Calculations on polar orthorhombic (Pca21) ZrO2 with Y on 6.25% of the cation sites and Ta on 6.25% of the cation sites (cell relaxed to zero stress, single Zr28Y2Ta2O64 SQS, all units switched together via the tetragonal structure) with r2SCAN (remark: not checked against measurements) yield a transition-state energy for polarization switching, relative to the initial polar state of 36.3 meV per formula unit, a total energy change on polarization reversal with the dopant configuration frozen of -3.6 meV per formula unit and a c-axis spontaneous polarization, half the polarization change on switching of 50.8 μC/cm2.
Calculations on Ge on As's site in zinc-blende GaAs (F-43m) (charge -1) with HSE06 yield a d(Ge–Ga) for the 4 closest Ga atoms of 2.40 Å and a harmonic germanium–gallium stretch constant for the 4 closest gallium atoms of 7.9 eV/Å².
With HSE06 on r2SCAN+rVV10 geometries, we obtain for the zinc-blende phase of Al0.67Sc0.33N in which magnesium substitutes for 8.33% of the cations and oxygen for 8.33% of the anions (σ = 0, single SQS configuration, Al28Sc16Mg4N44O4) (remark: not checked against measurements) an E_VBM − E_VBM(wurtzite), aligned at the anions of -0.09 eV and a conduction-band offset relative to the wurtzite phase, aligned at the anions of -0.63 eV.
With scalar-relativistic r2SCAN, we obtain for a neutral B atom interacting with a neutral Ti atom in vacuum (lowest-energy state found, with respect to the isolated atoms) (remark: not checked against measurements) a pair interaction energy at an interatomic distance of 0.35 Å of 724.4 eV, a pair interaction energy at an interatomic distance of 0.4 Å of 519.4 eV, a pair interaction energy at an interatomic distance of 0.45 Å of 385.3 eV and a pair interaction energy at an interatomic distance of 0.5 Å of 292.8 eV.
Calculations on gaseous GaH(NEtMe) (name: (ethylmethylamido)hydridogallium) with ωB97X-D3(BJ) yield an E_ZPE of 3.178 eV.
With r2SCAN, we obtain for Sb on Si's site next to interstitial F in diamond cubic Si (Fd-3m) (in its lowest form at each charge) a defect relaxation volume for q = 0 of 19.4 Å3, a dE_f/dε for biaxial strain in the (001) plane, tension positive, q = 0 of -149 meV/%, a strain derivative of the defect formation energy for uniaxial stress along [110] (tensile strain positive), charge state 0, minimum over defect orientations of -71 meV/% and a dE_f/dε for uniaxial stress ∥ [110] (ε > 0 in tension, q = 0, max. over orientations) of -68 meV/%.
With r2SCAN, we obtain for an In atom (bonded to 6 O; 3.32 Å from the defect) at an O vacancy (charge 0; the missing O was bonded to 1 In, 1 Ga and 2 Zn; nearest metals In at 1.7 Å, Zn at 1.9 Å, Zn at 2.1 Å, Ga at 2.6 Å and In at 3.3 Å) in amorphous InGaZnO4 (remark: not checked against measurements; a learned potential made the glass; with the core hole its sign may differ) an In 1s XPS binding energy shift (initial-state approximation) referenced to the mean of all In sites in the defect-free film of -0.23 eV and an In 1s BE shift (initial state only, same atom, defective minus pristine) of 0.03 eV.
Calculations on Ni_In in bixbyite diindium trioxide (Ia-3) (6-coordinate In site, mean In–O bond length 2.18 Å, spin-only moments 0 μB (charge +1) and 1 μB (charge 0)) with HISS (remark: a lower electronic state was found; the host also self-traps holes; such values missed their lab check) yield a vertical photoionization energy for hole emission from charge state +1 of 2.38 eV.
With r2SCAN, we obtain for beryllium-doped HfO2, monoclinic P21/c polymorph, 3.12% cation-site substitution, 1.56% of O sites vacant as compensation (on a (001) polar-phase template at -2% epitaxial strain, in its own energetically favored orientation, one Hf31BeO63 quasirandom configuration) (remark: not checked against measurements) a ⟨ε^S⟩, static relative permittivity of 16.6, a zero-frequency out-of-plane permittivity, strain-clamped, with the long axis along the film normal and an in-plane twofold axis of 14.5, an ε∞ (mean) of 4.51, a smallest principal value of εr^S (static) of 14.0, a median principal value of the static relative permittivity tensor, constant strain of 17.8 and a maximum principal static dielectric constant, strain-clamped of 18.1.
With PBEsol, we obtain for the band of the Si-O stretch of OH bonded to Si (mixed with the bend of OH bonded to Si; motion of the slab's own bonds; 4 modes per cell) at the reacting site before the step O-H* + GaMe3 → O-GaMe2* + CH4 on (101) surface of α-cristobalite SiO2 with 4.9 Q³ silanols/nm² (1.6 nm² supercell) (remark: not checked against measurements) an infrared intensity I⊥ (per cell, field perpendicular to the surface plane) of 300 km/mol.
With ωB97X-D3(BJ), we obtain for gaseous ReO3Me⁻ (doublet, anion of: methyltrioxorhenium) a shortest Re–O bond length (central atom to ligand) of 1.732 Å, a longest Re(center)–O(ligand) distance of 1.775 Å, a distance between the rhenium and carbon atoms of 2.107 Å, a C-Re-O bond angle (min.) of 93 °, a widest angle at rhenium between Re–C and Re–O bonds of 107 ° and a minimum O-Re-O angle of 111 °.
Calculations on gaseous LaF (name: lanthanum monofluoride) with ωB97X-D3(BJ) yield a distance between the lanthanum and fluorine atoms of 2.092 Å.
Calculations on interstitial H near the interface of fully strained Si0.5Ge0.5 on Si(001) (0.0 Å into the Si from interface 1, bonded to 1 Ge + 1 Si at charge +1, bonded to 1 Si at charge -1) with r2SCAN (remark: one site in one model; a metastable level in HSE06; the same calculation in HSE06 missed its lab check) yield a (+1/0) charge transition level above the VBM of Si0.5Ge0.5 of 0.19 eV.
Calculations on NO_ads on copper (111) with RPBE//rev-vdW-DF2 (remark: the same calculation in rev-vdW-DF2 missed its lab check) yield a binding energy to the surface (negative if bound) of -0.66 eV and an energy of formation from NH3(g), H2O(g) and H2(g) of 3.44 eV.
With r2SCAN, we obtain for an O atom (neighbours Ga at 1.86 Å (which has 4 O), In at 2.09 Å (6 O), In at 2.15 Å (6 O); 3.41 Å from the defect) at an O vacancy (charge +2; the missing O was bonded to 3 In and 1 Ga; nearest metals In at 2.4 Å, In at 2.4 Å, In at 2.7 Å, Ga at 3.0 Å and Ga at 3.5 Å) in non-crystalline In-Ga oxide of metal composition In:Ga = 3:1 (remark: such values missed their lab check; a learned potential made the glass; includes a lasting rearrangement of the glass) a NQCC C_Q for ¹⁷O of 3.52 MHz and an electric-field-gradient (EFG) asymmetry η of 0.64.
Calculations on the reaction Co(acac)2* → Co vacancy + Co(acac)2(g) at a top Co atom (originally bonded to 5 Cl) on CoCl2(10-14) (1.49 nm² cell) with HSE06-D3(BJ)//r2SCAN+rVV10 (remark: not checked against measurements; another spin state is close in energy) yield an etch product desorption energy of 1.91 eV.